Relaxed structures from a DFT study of Ga on Si's site near the interface of Si3N4 on the polar faces of GaN

They can include metastable forms and reference structures, such as a clean host or a free molecule. Learned potentials proposed many of the starting structures, and made any amorphous part.

A periodic cell (Ga151H42N292Si99, net moment 1 μB), relaxed in HSE06:
584
Lattice="11.0371 11.4701 0 -11.9201 11.4701 0 -0.2932 -0.2245 23.9293" pbc="T T T"
H -4.239 10.298 0.022
H 7.23 10.3 0.032
N -1.759 12.702 0.445
N 9.722 12.705 0.448
N 0.03 6.63 0.538
N -0.41 18.101 0.544
N -2.294 4.407 0.686
N -2.737 15.876 0.686
N 0.764 3.568 0.833
N 2.166 8.858 0.835
N -0.941 9.636 0.788
N -7.173 11.091 0.776
N 4.3 11.093 0.786
N -4.925 13.436 0.816
N 6.553 13.437 0.818
N -8.079 14.186 0.836
N 3.397 14.188 0.841
N 0.32 15.037 0.837
N -5.788 16.452 0.761
N 5.691 16.453 0.764
N 1.726 20.33 0.837
N -1.381 21.108 0.791
N 3.056 5.778 0.882
N -3.173 7.358 0.928
N -6.213 8.08 0.899
N 5.265 8.081 0.9
N -10.233 11.904 0.859
N 1.244 11.903 0.859
N 2.615 17.249 0.886
N -3.615 18.829 0.931
N -4.061 10.402 1.009
N 7.416 10.405 1.017
Ga -2.248 10.971 1.316
Ga 9.231 10.974 1.318
Ga -3.18 13.97 1.252
Ga 8.299 13.971 1.254
Ga 0.405 1.683 1.361
Ga -0.526 4.875 1.414
Ga 4.753 6.263 1.415
Ga 1.78 7.03 1.364
Ga -1.344 7.84 1.35
Ga 0.84 10.183 1.391
Ga -5.389 11.741 1.449
Ga -0.039 13.151 1.36
Ga -6.228 14.645 1.407
Ga 5.25 14.646 1.41
Ga -0.969 16.346 1.415
Ga 4.313 17.733 1.418
Ga 1.34 18.502 1.368
Ga -1.786 19.312 1.351
Ga 0.399 21.655 1.393
Ga 2.583 4.084 1.464
Ga -3.632 5.562 1.458
Ga -7.561 9.34 1.493
Ga 3.915 9.339 1.494
Ga 6.086 11.744 1.453
Ga -8.543 12.374 1.452
Ga 2.932 12.375 1.456
Ga 2.141 15.556 1.467
Ga -4.075 17.033 1.456
Ga -4.478 8.615 1.562
Ga 6.999 8.615 1.564
N 0.355 1.743 3.338
N -0.511 4.832 3.336
N -1.373 7.844 3.312
N -2.26 10.936 3.296
N 9.22 10.939 3.299
N -0.088 13.211 3.336
N -3.123 13.974 3.269
N 8.356 13.976 3.271
N -0.953 16.303 3.336
N -1.814 19.317 3.313
N 2.569 3.999 3.406
N -3.603 5.549 3.379
N 4.815 6.316 3.384
N 1.689 7.089 3.35
N -7.568 9.364 3.412
N 3.907 9.364 3.412
N 0.812 10.121 3.363
N -5.387 11.664 3.401
N 6.09 11.667 3.405
N -8.444 12.417 3.404
N 3.032 12.419 3.405
N -6.267 14.731 3.367
N 5.212 14.732 3.37
N 2.128 15.471 3.408
N -4.045 17.019 3.377
N 4.376 17.787 3.387
N 1.25 18.561 3.354
N 0.373 21.593 3.366
N -4.476 8.611 3.466
N 7.002 8.612 3.467
Ga 0.802 3.51 3.998
Ga -2.267 4.268 3.981
Ga 3.022 5.805 3.975
Ga -0.053 6.599 4.016
Ga -3.127 7.333 4.018
Ga 2.119 8.859 4.019
Ga -0.95 9.645 3.975
Ga -4.023 10.426 4.007
Ga 7.455 10.428 4.006
Ga -10.238 11.922 3.984
Ga 1.239 11.92 3.982
Ga -1.829 12.705 3.988
Ga 9.65 12.708 3.991
Ga -4.909 13.465 3.952
Ga 6.571 13.467 3.956
Ga -8.02 14.204 4.026
Ga 3.46 14.204 4.027
Ga 0.361 14.978 3.993
Ga -2.71 15.737 3.977
Ga -5.818 16.499 4.016
Ga 5.662 16.5 4.021
Ga 2.584 17.276 3.977
Ga -0.493 18.072 4.014
Ga -3.569 18.804 4.015
Ga 1.681 20.333 4.021
Ga -1.39 21.117 3.976
Ga -6.249 8.083 4.058
Ga 5.227 8.083 4.055
Ga -7.135 11.157 4.056
Ga 4.342 11.157 4.054
N -2.263 4.272 5.933
N 3.019 5.801 5.941
N -0.953 9.642 5.934
N -4.914 13.453 5.924
N 6.566 13.456 5.928
N 0.37 14.975 5.947
N -2.705 15.741 5.928
N 2.583 17.272 5.943
N -1.392 21.115 5.936
N -1.385 1.222 5.955
N 0.808 3.508 5.953
N -0.068 6.578 5.962
N -3.136 7.34 5.959
N -6.252 8.093 5.992
N 5.224 8.093 5.987
N -9.347 8.874 5.969
N 2.127 8.87 5.966
N -4.026 10.41 5.958
N 7.454 10.413 5.956
N -7.136 11.157 5.999
N 4.341 11.157 5.995
N -10.232 11.925 5.959
N 1.246 11.922 5.955
N -1.828 12.688 5.95
N -8.019 14.21 5.976
N 3.462 14.209 5.976
N -5.805 16.499 5.957
N 5.675 16.5 5.962
N -0.506 18.051 5.96
N -3.577 18.812 5.956
Ga 0.38 1.729 6.621
Ga -2.717 2.49 6.584
Ga 2.576 4.021 6.597
Ga -0.5 4.785 6.591
Ga -3.594 5.549 6.565
Ga 4.78 6.295 6.589
Ga 1.711 7.08 6.591
Ga -1.376 7.873 6.601
Ga -4.474 8.621 6.577
Ga 7.001 8.623 6.568
Ga -7.583 9.369 6.612
Ga 3.89 9.369 6.605
Ga -10.669 10.149 6.616
Ga 0.806 10.146 6.614
Ga -2.264 10.906 6.607
Ga 9.215 10.91 6.605
Ga -5.36 11.676 6.596
Ga 6.116 11.678 6.593
Ga -8.474 12.433 6.62
Ga 3.003 12.432 6.617
Ga -0.062 13.196 6.614
Ga -3.159 13.956 6.575
Ga -6.247 14.709 6.585
Ga 5.232 14.711 6.59
Ga 2.137 15.49 6.593
Ga -0.938 16.253 6.577
Ga -4.037 17.019 6.558
Ga 4.344 17.766 6.598
Ga 1.276 18.553 6.586
Ga -1.817 19.345 6.596
N -2.721 2.492 8.537
N -0.488 4.784 8.543
N -3.599 5.559 8.502
N -6.687 6.284 8.545
N 4.783 6.282 8.532
N 1.715 7.081 8.533
N -4.482 8.622 8.522
N 6.99 8.627 8.509
N 3.883 9.355 8.541
N -3.162 13.957 8.526
N -6.254 14.7 8.536
N 5.226 14.703 8.542
N -0.921 16.251 8.525
N -4.04 17.03 8.496
N 1.285 18.554 8.527
N -1.809 19.368 8.55
N 0.389 1.724 8.595
N 2.577 4.015 8.556
N -1.372 7.896 8.55
N -7.585 9.353 8.553
N -10.661 10.143 8.59
N 0.81 10.141 8.583
N -2.267 10.901 8.567
N 9.214 10.906 8.566
N -5.372 11.66 8.559
N 6.101 11.664 8.552
N -8.474 12.432 8.576
N 3.002 12.432 8.571
N -0.054 13.191 8.585
N 2.14 15.484 8.551
Ga -2.274 4.294 9.13
Ga -0.055 6.594 9.139
Ga -3.145 7.347 9.122
Ga -6.244 8.076 9.141
Ga 5.223 8.078 9.122
Ga -2.707 15.758 9.102
Ga -5.799 16.482 9.141
Ga -0.484 18.057 9.113
Ga -3.595 18.827 9.105
Ga -1.393 1.225 9.191
Ga 0.835 3.511 9.24
Ga -5.35 5.011 9.159
Ga 3.013 5.797 9.2
Ga -9.343 8.853 9.218
Ga 2.127 8.854 9.216
Ga -4.037 10.392 9.188
Ga 7.437 10.398 9.176
Ga -7.158 11.138 9.175
Ga 4.315 11.136 9.171
Ga -1.833 12.689 9.184
Ga -4.927 13.446 9.182
Ga 6.549 13.444 9.187
Ga -8.023 14.218 9.213
Ga 3.457 14.213 9.213
Ga 0.398 14.973 9.226
Ga 2.577 17.262 9.195
Ga -0.936 9.671 9.28
Ga -10.213 11.909 9.278
Ga 1.262 11.903 9.272
Ga -1.375 21.149 9.27
N -3.137 7.366 11.037
N 5.224 8.039 11.048
N -2.699 15.789 11.02
N -0.477 18.083 11.032
N -3.584 18.856 11.024
N -1.414 1.236 11.132
N -2.279 4.33 11.054
N -5.336 4.975 11.111
N 3.009 5.8 11.147
N -0.062 6.624 11.059
N -6.232 8.038 11.079
N 7.423 10.401 11.136
N -7.197 11.087 11.112
N 4.274 11.082 11.106
N -1.854 12.699 11.124
N -5.782 16.449 11.089
N 2.572 17.26 11.141
N 0.833 3.522 11.237
N -9.33 8.824 11.181
N 2.131 8.826 11.173
N -4.052 10.387 11.159
N 1.269 11.883 11.247
N -4.924 13.429 11.152
N 6.55 13.426 11.154
N -8.021 14.223 11.169
N 3.457 14.216 11.168
N 0.399 14.983 11.222
N -0.932 9.73 11.313
N -10.202 11.888 11.259
N -1.368 21.203 11.322
Ga -0.942 16.319 11.624
Ga -4.035 17.074 11.649
Ga -1.814 19.342 11.647
Ga -2.707 2.555 11.698
Ga -0.518 4.857 11.654
Ga -3.606 5.612 11.718
Ga -6.676 6.241 11.709
Ga 4.806 6.252 11.707
Ga -1.39 7.885 11.732
Ga -4.479 8.577 11.706
Ga 6.966 8.598 11.689
Ga -7.542 9.276 11.746
Ga 3.917 9.271 11.738
Ga -5.442 11.626 11.716
Ga 6.025 11.621 11.716
Ga -3.138 14.022 11.684
Ga 0.353 1.706 11.845
Ga 1.672 7.045 11.818
Ga -0.086 13.17 11.835
Ga -6.251 14.687 11.77
Ga 5.224 14.677 11.776
Ga 1.25 18.51 11.81
Ga 2.61 4.052 11.924
Ga -2.351 10.991 11.858
Ga 9.114 10.997 11.854
Ga -8.429 12.429 11.858
Ga 3.039 12.419 11.857
Ga 2.17 15.509 11.921
Ga -10.544 10.099 12.003
Ga 0.917 10.097 12.004
H 0.214 1.511 13.388
H -8.185 12.578 13.442
H 3.246 12.563 13.437
H -0.223 12.985 13.38
N 5.647 11.489 13.55
N -2.928 14.388 13.537
N -3.787 17.176 13.523
N -1.808 19.169 13.549
N -2.534 2.933 13.551
N -0.686 5.183 13.588
N -3.396 5.757 13.636
N -6.468 6.089 13.607
N 5.039 6.115 13.607
N -1.491 7.801 13.629
N -4.495 8.263 13.595
N 6.831 8.447 13.56
N -5.812 11.482 13.551
N -1.061 16.625 13.575
N 1.384 7.119 13.741
N -7.408 8.68 13.746
N 3.992 8.681 13.739
N 1.026 18.566 13.75
N 2.959 4.289 13.802
N 2.504 15.736 13.804
N 8.576 11.445 13.934
N -2.89 11.455 13.94
N -6.337 14.606 13.87
N 5.133 14.594 13.879
H -0.018 4.523 14.011
N -9.925 9.788 13.967
N 1.521 9.806 13.962
H -0.408 15.937 13.982
Si -2.719 16.011 14.045
Si -2.326 4.554 14.08
H -7.188 9.613 14.124
H 4.2 9.62 14.111
H -5.367 14.856 14.088
H 6.103 14.85 14.092
Si -3.081 7.399 14.153
Si -5.98 7.595 14.198
Si 5.45 7.661 14.189
Ga -3.598 18.944 14.189
Si -0.23 6.821 14.265
Si -0.556 18.214 14.298
Si -7.359 16.133 14.36
Si 4.107 16.106 14.364
H 0.468 2.648 14.468
Si 2.348 8.336 14.487
H -2.156 10.955 14.491
H 9.31 10.954 14.489
H 0.026 14.097 14.493
Si 1.969 19.805 14.491
Si 6.941 11.137 14.61
Si -4.516 11.178 14.621
Si -6.304 12.81 14.587
Si 5.183 12.807 14.601
Si -3.063 13.17 14.709
Si 8.396 13.163 14.712
N 0.566 3.394 15.159
N 0.121 14.85 15.177
Si 2.186 3.914 15.272
Si -10.566 10.589 15.267
Si 0.88 10.596 15.262
N -4.648 12.846 15.279
N 6.825 12.825 15.287
Si 1.741 15.371 15.282
N -10.39 12.268 15.507
N 1.079 12.27 15.523
N -2.268 4.309 15.746
N -0.818 10.655 15.693
N -2.693 15.81 15.717
N -1.228 22.097 15.697
N -8.545 14.212 15.845
N -1.366 1.823 15.899
N -5.781 7.642 15.908
N 5.698 7.67 15.906
N -3.011 7.849 15.858
N -4.887 10.172 15.926
N -7.253 11.936 15.905
N 4.219 11.945 15.913
N -1.82 13.308 15.923
N 2.927 14.209 15.857
N -0.395 6.777 16.015
N 6.573 10.193 15.959
N -0.816 18.251 16.029
N -3.412 19.458 15.978
N -7.215 16.306 16.091
N 4.256 16.298 16.095
Si -0.856 3.448 16.171
N -8.664 8.039 16.181
N 2.799 8.043 16.175
Si -1.305 14.93 16.18
Si -0.091 0.793 16.283
Si -0.539 12.278 16.299
Si 2.583 12.646 16.286
Si -8.891 12.65 16.28
H -2.855 16.609 16.313
H -2.425 5.098 16.357
N 1.952 5.254 16.407
Si -4.438 8.585 16.439
N 1.504 16.718 16.411
Si 7.036 8.617 16.483
Si -1.674 7.576 16.901
Si -7.092 7.924 16.909
Si 4.378 7.94 16.901
N -10.16 10.041 16.907
N 1.276 10.019 16.898
Si -6.199 10.866 16.92
Si 5.267 10.878 16.936
Si -2.091 19.079 16.94
Si -7.384 14.814 16.982
Si 4.092 14.808 16.992
H -5.503 13.522 17.066
H 5.975 13.522 17.084
Si 3.448 5.401 17.208
Si 0.492 5.745 17.155
Si 3.002 16.862 17.211
Si 0.053 17.209 17.18
Si -0.371 10.197 17.308
Si -0.773 21.671 17.324
N -7.219 9.573 17.53
N 4.231 9.588 17.528
N -0.408 4.206 17.612
Si -8.951 9.163 17.612
Si 2.505 9.164 17.601
N -0.858 15.68 17.623
N -6.231 13.825 17.717
N 5.245 13.826 17.732
H -4.668 6.048 17.848
H -5.088 17.54 17.846
N -1.183 8.91 17.941
N -9.323 12.831 17.924
N 2.151 12.823 17.932
N -0.131 0.319 18.011
N -0.584 11.785 18.017
N -1.546 20.381 17.99
N -2.078 6.425 18.093
N 4.066 6.706 18.105
N -2.494 17.908 18.115
N 3.624 18.166 18.108
N 3.504 4.007 18.203
N -4.391 8.769 18.153
N 7.044 8.785 18.192
N -5.072 11.592 18.175
N 6.402 11.599 18.2
N 3.057 15.473 18.211
H -9.861 12.088 18.341
H 1.603 12.084 18.344
N 0.603 6.745 18.586
N 0.178 18.202 18.608
H -3.18 13.615 18.687
H 8.292 13.61 18.699
Si -3.548 5.988 18.802
Si -3.975 17.478 18.807
Si -4.108 10.362 18.879
Si 7.361 10.368 18.907
Si -9.238 14.202 18.938
Si 2.239 14.195 18.946
Si -1.414 3.887 19.05
N -1.825 2.207 19.121
N -2.27 13.681 19.133
Si -1.86 15.363 19.064
Si -6.016 12.752 19.152
Si 5.455 12.751 19.17
N -3.12 4.424 19.345
N -9.365 8.847 19.344
N 2.106 8.846 19.338
N -3.56 15.906 19.345
Si -1.109 0.685 19.424
Si -0.909 6.51 19.377
Si -1.555 12.156 19.43
Si -1.338 17.985 19.403
N -2.5 10.672 19.503
N 8.985 10.672 19.508
Si -1.371 9.295 19.642
Si -4.972 8.124 19.718
Si 6.499 8.131 19.744
Si -1.793 20.773 19.67
Si 4.277 6.283 19.826
Si 3.842 17.744 19.83
Si 1.602 7.265 19.936
N 1.312 3.031 19.969
N -6.935 11.402 19.955
N 4.538 11.397 19.969
N 0.871 14.499 19.977
Si 1.176 18.733 19.95
N -0.544 4.975 20.076
N -8.091 13.761 20.115
N 3.39 13.754 20.119
N -0.982 16.442 20.091
N -3.978 6.858 20.25
N -6.491 16.378 20.18
N 4.991 16.371 20.184
N 2.565 5.861 20.269
N -1.58 7.77 20.319
N -6.578 7.925 20.272
N 4.892 7.926 20.291
N -4.835 9.753 20.317
N 6.642 9.759 20.348
N 2.136 17.329 20.286
N -4.416 18.336 20.261
N -2.014 19.247 20.343
Si -4.365 4.046 20.444
N -5.516 13.955 20.362
N 5.962 13.95 20.378
Si -4.808 15.524 20.438
N -9.772 11.791 20.503
N 1.699 11.788 20.51
Si 1.131 4.658 20.612
N -0.027 9.888 20.593
Si -9.751 10.065 20.587
Si 1.719 10.061 20.581
Si 0.694 16.125 20.622
N -0.456 21.361 20.63
Si -6.689 9.741 20.802
Si 4.783 9.741 20.819
Si -8.139 12.203 20.799
Si 3.332 12.196 20.81
Si -7.019 14.837 20.756
Si 4.459 14.832 20.764
N -0.482 0.939 21.141
Si 1.138 1.603 21.052
H -0.385 10.701 21.108
N -0.927 12.405 21.144
Si 0.693 13.069 21.059
H -0.808 22.177 21.142
Si -2.785 7.37 21.47
N 0.696 7.36 21.549
H 0.151 8.219 21.5
Si -3.225 18.845 21.484
H -0.274 19.691 21.514
N 0.264 18.827 21.559
N -8.33 9.888 21.673
N 3.138 9.888 21.679
Si -4.21 10.091 21.914
Si 7.263 10.092 21.939
N -4.114 4.304 22.18
N -3.546 11.748 22.153
N 7.932 11.749 22.165
N -4.555 15.774 22.177
N 0.776 4.828 22.321
N -3.276 8.74 22.321
N 8.201 8.741 22.342
N 0.338 16.297 22.331
N -1.933 6.024 22.362
N -5.941 10.149 22.401
N 5.528 10.146 22.422
N -7.401 15.102 22.413
N 4.075 15.102 22.419
N -2.372 17.493 22.369
Si -1.667 1.258 22.51
N 1.68 2.302 22.538
N -1.355 3.032 22.528
H -4.35 12.29 22.486
H 7.132 12.296 22.498
N -7.841 12.409 22.474
N 3.631 12.408 22.483
Si -2.111 12.727 22.509
N 1.235 13.77 22.543
N -1.797 14.501 22.529
H -5.991 6.117 22.567
H 5.489 6.117 22.566
Si -0.167 6.232 22.642
Si -0.606 17.701 22.649
Si -2.507 4.395 22.841
Si -2.949 15.865 22.841
Si -6.133 16.191 22.94
Si 5.345 16.191 22.943
Si 0.382 3.351 23.041
Si -7.419 10.829 22.956
Si 4.049 10.829 22.967
Si -8.49 13.875 23.044
Si -0.062 14.82 23.046
Si 2.985 13.876 23.05
H 1.93 8.636 23.745
H -1.304 9.394 23.699
H 1.487 20.106 23.747
H -1.745 20.866 23.702
H -3.517 7.291 23.849
H -6.465 7.908 23.811
H 5.013 7.912 23.812
H -3.959 18.768 23.852
